## Ag2MnGeS4 [I-4]
r2SCAN and HSE06 results
remark: signs depend on the cell's orientation
piezoelectric polarisation per unit strain, e$_{14}$: 0.35 C m⁻²
piezoelectric polarisation per unit strain, e$_{15}$: -0.04 C m⁻²
piezoelectric polarisation per unit strain, e$_{31}$: -0.03 C m⁻²
piezoelectric polarisation per unit strain, e$_{36}$: 0.13 C m⁻²

## SrMgGe [Pnma, no. 62], conduction electrons
r2SCAN with spin–orbit coupling results
remark: The undoped crystal's own electrons and holes change the coefficient by 10 μV/K or more up to 10¹⁹ per cm³ at 600 K and up to 10²⁰ at 900 K, and the second set's often at heavier doping and lower temperature too. Those values hang on the gap, and on giving electrons and holes the same relaxation time. r2SCAN usually makes a gap too narrow. HSE06 gives these bands a gap of 0.35 eV
maximum PF/τ at 300 K with a Seebeck coefficient of at least 100 μV/K in magnitude: 14 ×10¹⁰ W/(m K² s)

## Ba3ScRhO6 [R-3c], at 300 K
DFT-r2SCAN results
a-axis lattice thermal conductivity: 4.6 W m⁻¹ K⁻¹
phonon thermal conductivity along b: 4.6 W m⁻¹ K⁻¹
lattice thermal conductivity along the c axis: 9.1 W m⁻¹ K⁻¹

## hR24-WB3 [R-3m]
DFT-r2SCAN results
average on-site IFC (W): 394 N/m
average on-site IFC (B): 319 N/m

## zinc hexafluorogermanate [P-31c, no. 163], at 300 K
DFT-r2SCAN results
lattice thermal conductivity: 4.8 W m⁻¹ K⁻¹
monoisotopic lattice thermal conductivity: 4.9 W m⁻¹ K⁻¹
lattice thermal conductivity of a polycrystal with 100 nm grains: 3.7 W m⁻¹ K⁻¹
thermal diffusivity due to phonons: 1.7 mm²/s
C$_V$: 2.91 MJ/(m³ K)
heat-capacity-weighted anharmonic linewidth-to-frequency ratio in percent: 2.5

## AgAuTeS$_3$ [P2$_1$/m, no. 11]
DFT-r2SCAN results
phonon contribution to the Helmholtz free energy (T = 50 K): 31 meV per atom
phonon contribution to the Helmholtz free energy (T = 100 K): 26 meV per atom
phonon contribution to the Helmholtz free energy (T = 200 K): 3 meV per atom
phonon contribution to the Helmholtz free energy (T = 298 K): -30 meV per atom
phonon contribution to the Helmholtz free energy (T = 600 K): -173 meV per atom
phonon contribution to the Helmholtz free energy (T = 1000 K): -422 meV per atom

## alpha-bismuth monobromide
r2SCAN+rVV10 results
phonon contribution to the Helmholtz free energy (T = 50 K): 13 meV per atom
phonon contribution to the Helmholtz free energy (T = 100 K): 3 meV per atom
phonon contribution to the Helmholtz free energy (T = 200 K): -32 meV per atom
phonon contribution to the Helmholtz free energy (T = 298 K): -79 meV per atom
phonon contribution to the Helmholtz free energy (T = 600 K): -269 meV per atom
phonon contribution to the Helmholtz free energy (T = 1000 K): -581 meV per atom

## LiSr$_4$Si$_4$N$_8$F [P4nc, no. 104]
DFT-r2SCAN results
electronic dielectric constant: 4.21
lattice contribution to the static dielectric constant: 7.78
refractive index: 2.05
birefringence: 0.012
reflectance in the transparent region below the gap: 0.119
electronic polarizability α$_e$: 29.5 Å³ per formula unit

## CuRuTeO$_6$ [C2/c, no. 15], at 300 K
DFT-r2SCAN results
median MFP of heat-carrying phonons: 25 nm
median group velocity of heat-carrying phonons: 3.1 km s⁻¹
median lifetime of heat-carrying phonons: 7.6 ps

## Mg$_2$Ga$_2$Se$_5$ [P-3m1, no. 164], at 300 K
r2SCAN+rVV10 results
size of cubic forces relative to harmonic forces in per cent for classical thermal motion: 20
percentage contribution of four-phonon processes to the scattering of heat-carrying phonons: 8
off-diagonal contribution to lattice thermal conductivity in percent: 2

## InSbS [Cm, no. 8], p-type conduction
HSE06 with spin–orbit coupling results
maximum PF/τ at 300 K: 8.5 ×10¹⁰ W/(m K² s)
maximum PF/τ at 600 K: 18 ×10¹⁰ W/(m K² s)
maximum PF/τ at 900 K: 30 ×10¹⁰ W/(m K² s)

## 2H-tungsten diselenide [P6$_3$/mmc, no. 194], Se 3d XPS peak, reference: 2H-NbSe2, in space group 194
DFT-r2SCAN results
electron binding energy with the valence band edge E$_v$ taken as zero: 54.19 eV
shift in binding energy: 1.09 eV
initial-state contribution to the core-level shift: 0.65 eV
core-level shift due to final-state effects: 0.44 eV